Simulation summary

[RPBE//rev-vdW-DF2] elementary step CH3CH2I* → C2H5* + I* on Cl-covered Mo(110) with 8.9 preadsorbed Cl atoms per nm², lateral cell area: 1.12 nm² (remark: the barrier may be too high, as the path starts above the reactants' lowest state; the saddle is mainly another motion than the bond's breaking): transition-state energy relative to the gas-phase reactant = 2.88 eV
[optB88-vdW//rev-vdW-DF2] N2H4* dissociation to 2 NH2* on the Ru(0001) surface covered with 2.0 CH2CHCHCH2 per nm², lateral cell area: 1.02 nm² (remark: the same calculation in rev-vdW-DF2 missed its lab check on clean surfaces' barriers; any barrier to entering the layer is left out): transition-state energy relative to the gas-phase reactant = -0.87 eV
[optB88-vdW//rev-vdW-DF2] surface reaction Ir(CH2CHCH2)3_ads → Ir(CH2CHCH2)2(CH2CHCH)_ads + H_ads on Ir(211) with 7.7 × 10¹⁴ cm⁻² of preadsorbed CO, lateral cell area: 1.82 nm² (remark: the same calculation in rev-vdW-DF2 missed its lab check on clean surfaces' barriers; any barrier to entering the layer is left out): transition-state energy relative to the gas-phase reactant = -1.73 eV
[RPBE//rev-vdW-DF2] reaction Rh(EtCp)(cod)* → Rh(cyclo[C(CHCH3)CHCHCHCH])(cod)* + H* on Rh(111) precovered with 5.7 CO per nm², 1.57 nm² cell, cod: 1,5-cyclooctadiene (remark: any barrier to entering the layer is left out): transition-state energy relative to the gas-phase reactant = 0.55 eV